## orthorhombic Ba2ZnAs2 (110)/cubic silicon (111) heterojunction
r2SCAN+rVV10 with HSE06 band edges results
VBO (Ba2ZnAs2 relative to Si): 0.230 eV
CBO (Ba2ZnAs2 relative to Si): 0.231 eV

## tetragonal yttrium disilicide (001)/cubic lithium sulfide (110), fit 2
r2SCAN+rVV10 results
minimum interfacial distance: 2.59 Å
interface dipole barrier: 1.18 eV

## orthorhombic platinum tetrafluoride (100)/hexagonal tungsten diselenide (0001), fit 2
r2SCAN+rVV10 results
ideal work of separation: 0.602 J/m2
minimum interfacial distance: 2.77 Å
interface dipole barrier: 4.27 eV

## hexagonal niobium nitride (10-12) on a sulvanite-type copper tantalum telluride (100) substrate
r2SCAN+rVV10 with HSE06 band edges results
remark: this method failed a lab check: a barrier's change between two metals on one substrate
n-SBH: 0.502 eV
p-SBH: 1.13 eV

## tetragonal germanium dioxide (100)/cubic scandium nitride (100) heterojunction
r2SCAN+rVV10 with HSE06 band edges results
VBO (GeO2 relative to ScN): -2.90 eV
CBO (GeO2 relative to ScN): -0.0747 eV

## RuAl(110) on Al2O3(0001) (corundum structure)
r2SCAN+rVV10 results
remark: this method failed a lab check: a work of adhesion's change between two substrates
ideal work of separation: 1.38 J/m2
work of adhesion (limited to the metal's work of cohesion): 1.38 J/m2
contact angle: 119 degrees

## P-3m1 HfS2(0001) on Pnnm RuSb2(110)
r2SCAN+rVV10 with HSE06 band edges results
VBO (HfS2 relative to RuSb2): -0.973 eV
CBO (HfS2 relative to RuSb2): 0.352 eV

## InAs1−xSbx (x = 0.5625)–InxAl1−xSb (x = 0.75) heterointerface, (001) orientation, at the in-plane lattice constant of InP0.125Sb0.875
HSE06+SOC results
remark: a layer has next to no gap
CBO (In0.75Al0.25Sb relative to InAs0.4375Sb0.5625): 0.662 eV
VBO (InAs0.4375Sb0.5625 relative to In0.75Al0.25Sb): -0.0150 eV
calculated band gap of InAs0.4375Sb0.5625: -0.134 eV
calculated band gap of In0.75Al0.25Sb: 0.514 eV